Calculated properties

At the HSE06, as a correction to r2SCAN+rVV10 level, the (001) surface of Bi3O2S3 (I4/mmm) shows an ionisation energy by HSE06 of 4.99 eV and an electron affinity by HSE06 of 4.15 eV.
At the HSE06, as a correction to r2SCAN+U+rVV10 level, the (11-20) WMnMg2O6 surface (R3, No. 146) (remark: a learned potential puts a cut that couldn't be used 0.56 J/m² lower) shows an ionisation energy by HSE06 of 6.84 eV and an electron affinity by HSE06 at the most stable face of 3.66 eV.
At the HSE06, as a correction to r2SCAN+rVV10 level, the (20$\bar{1}$) face of MnMo$_{2}$S$_{4}$ (C2/m) shows an ionisation energy by HSE06 of 5.09 eV and an electron affinity by HSE06 at the most stable face of 4.06 eV.
At the HSE06, as a correction to r2SCAN+rVV10 level, the (010) face of Mg$_{2}$HgTe$_{3}$ (Imm2) shows an ionisation energy by HSE06 of 5.95 eV and an electron affinity by HSE06 of 3.91 eV.
According to HSE06, as a correction to r2SCAN+rVV10, the (102) face of Ga$_{4}$GeSb$_{2}$Te (I$\bar{4}$) (against: water) has an ionisation energy by HSE06 of 4.81 eV and an electron affinity by HSE06 of 3.75 eV.
According to HSE06, as a correction to r2SCAN+rVV10, the (31$\bar{2}$) face of Mg$_{4}$ZnO$_{5}$ (C2/m) has an ionisation energy by HSE06 of 5.88 eV and an electron affinity by HSE06 at the most stable face of 0.16 eV.
At the HSE06, as a correction to r2SCAN level, the (0001) face of brizziite (NaSbO$_{3}$) (atoms: as cut) shows an ionisation energy by HSE06 of 5.42 eV and an electron affinity by HSE06 of 0.66 eV.
At the HSE06, as a correction to r2SCAN+rVV10 level, the (010) face of P$_{2}$Te$_{2}$O$_{9}$ (Cc) (remark: a learned potential puts a cut that couldn't be used 0.10 J/m² lower) shows an ionisation energy by HSE06 of 9.01 eV and an electron affinity by HSE06 at the most stable face of 3.81 eV.
According to HSE06, as a correction to r2SCAN+rVV10, the (110) surface of Ba3PbBr4F4 (P4mm) (remark: a learned potential puts a cut that couldn't be used 0.26 J/m² lower; the crystal distorts in a learned potential) has an ionisation energy by HSE06 of 7.16 eV and an electron affinity by HSE06 at the most stable face of 2.20 eV.
According to HSE06, as a correction to r2SCAN+rVV10, the (100) surface of CsYZnTe3 (Cmcm) (remark: a learned potential puts a cut that couldn't be used 0.06 J/m² lower) has an ionisation energy by HSE06 of 3.94 eV and an electron affinity by HSE06 of 1.96 eV.
At the HSE06, as a correction to r2SCAN+rVV10 level, the (20$\bar{1}$) face of Cu$_{2}$Ga$_{2}$TeS$_{3}$ (C2) shows an ionisation energy by HSE06 of 5.73 eV and an electron affinity by HSE06 of 3.94 eV.
According to HSE06, as a correction to r2SCAN+rVV10, the (110) surface of FeSi2 (Cmce) has an ionisation energy by HSE06 of 5.10 eV and an electron affinity by HSE06 of 3.47 eV. Experimentally, FeSi2 (β, Cmce) has an ionisation energy of 4.71 eV (n-type film, epitaxial on Si(111), photoelectron threshold).
According to HSE06, as a correction to r2SCAN+rVV10, the (110) surface of SnGeO4 (Cmmm) has an ionisation energy by HSE06 of 9.11 eV and an electron affinity by HSE06 at the most stable face of 6.48 eV.
At the HSE06, as a correction to r2SCAN+rVV10 level, the (001) face of DyBr$_{2}$Cl (C2/m) (remark: 4f levels left out) shows an ionisation energy by HSE06 of 8.17 eV and an electron affinity by HSE06 at the most stable face of 3.21 eV.
At the HSE06, as a correction to r2SCAN+rVV10 level, the (110) face of α-MnMoO$_{4}$ shows an ionisation energy by HSE06 of 6.22 eV and an electron affinity by HSE06 at the most stable face of 3.01 eV.
According to HSE06, as a correction to r2SCAN+rVV10, the (101) face of Rb$_{4}$TlSbCl$_{12}$ (P4/mmm) has an ionisation energy by HSE06 of 6.98 eV and an electron affinity by HSE06 of 5.18 eV.